Calculated properties

PdAu₄ (001) surface [C2/m], film 18.0 angstroms in thickness
functional: revPBE
work function φ: 4.74 eV

Mo₃SnTe₈ [Pm], nanosheet, 1-layer slab
functional: r2SCAN+rVV10
remark: doubtful
work function φ: 4.75 eV

CoCu (112̄0) surface [P6̄m2], film 4.9 angstroms in thickness
functional: PBEsol
work function φ: 4.55 eV

Ta2W3 [Fmmm], (010) surface, 9.1 Å film
functional: PBEsol
work function φ: 4.89 eV

Au₂Cu (0001) surface [P3̄m1], film 20.1 angstroms in thickness
functional: r2SCAN
work function φ: 4.83 eV

YTi₂S₄I (101) surface [P4/mmm], film 8.3 angstroms in thickness
functional: PBEsol
work function φ: 4.85 eV

AgCuAl2 [P4mm], (110) surface, 4.0 Å film
functional: PBE+D3
work function φ: 4.31 eV

H₂CdO₂, substitutional phosphorus on the oxygen site in a sheet, 25% P doping
functional: PBE
remark: doubtful
work function φ: 2.60 eV

InN, (110) film, about 8 Å thick, with Ga for the outermost In
functional: PBE
work function φ: 5.24 eV

BiSb [P2/c], (001) surface, 9.6 Å film
functional: PBE
work function φ: 4.19 eV

Ca₂GaSb (010) surface [Amm2], film 4.6 angstroms in thickness
functional: PBEsol
work function φ: 3.24 eV

Hf3S5Te [Cm], sheet, 2 layers
functional: LDA
work function φ: 5.28 eV

HfTiGe2 [Amm2], (010) surface, 7.6 Å film
functional: PBEsol
work function φ: 3.92 eV

2H-NbS₂, nanosheet, 2 ML
functional: PBE+D2
work function φ: 6.09 eV

IrAgTe₄ (010) surface [P2₁/c], film 9.9 angstroms in thickness
functional: PBEsol
work function φ: 4.58 eV

L10 AuAg (101) surface, film 7.2 angstroms in thickness
functional: PBE
work function φ: 4.74 eV

Ir₃Rh (010) surface [C2/m], film 5.4 angstroms in thickness
functional: r2SCAN
work function φ: 4.95 eV

GaN, slab cut parallel to the (110) plane, thickness of about 8 Å, with substitution of the outermost Ga by In
functional: LDA
work function φ: 4.95 eV

NiSi, slab cut parallel to the (001) plane, thickness of about 11 Å, with substitution of the outermost Si by Ge
functional: LDA
work function φ: 4.73 eV

AuCuSn2 [P-3m1], (10-10) surface, 14.7 Å film
functional: PBEsol
work function φ: 4.32 eV

Ta₃CN₂ (010) surface [Ama2], film 9.0 angstroms in thickness
functional: PBE
work function φ: 4.73 eV

FeB-type ZrSi (001) surface, film 5.3 angstroms in thickness
functional: PBEsol
work function φ: 4.03 eV

NbAs (100) surface [I4₁md], film 6.9 angstroms in thickness
functional: PBE
work function φ: 4.57 eV

Ru₂Pt (001) surface [Immm], film 16.3 angstroms in thickness
functional: PBE
work function φ: 4.34 eV